{"compound": "BaCu2(PO4)2", "space_group": "P-1", "method": "r2SCAN+U", "nearest-neighbour bond length d(P–O) [Å]": 1.51, "nearest-neighbour bond length d(Cu–O) [Å]": 1.90, "nearest-neighbour bond length d(Ba–O) [Å]": 2.72}
{"compound": "SrPdCuAl5", "space_group": "Imm2", "method": "DFT-r2SCAN", "reflectivity at 450 nm [%]": 61, "reflectivity at 550 nm [%]": 60, "reflectivity at 633 nm [%]": 56, "reflectivity at 650 nm [%]": 56}
{"compound": "LaAu2Zn5", "space_group": "Immm", "method": "DFT-r2SCAN", "C11 [GPa]": 99.5, "C12 [GPa]": 74.3, "C13 [GPa]": 86.8, "C22 [GPa]": 126, "C23 [GPa]": 70.4, "C33 [GPa]": 136}
{"compound": "Zr3IrPtAuZn3", "space_group": "P-6", "method": "DFT-r2SCAN", "ħω_p (intraband, unscreened) [eV]": 3.34, "minimum Drude plasma frequency over polarization directions [eV]": 2.51, "lowest volume plasmon energy E_p [eV]": 13.66, "total solar absorptance of an opaque surface [%]": 42, "daylight transmittance of a 10 nm film [%]": 17, "hyperbolic bandwidth [eV]": 0.00}